[r²SCAN+rVV10] rhombohedral Bi2Sn3Se6 (space group R-3m): magnetization M = 0.00 Bohr magnetons per atom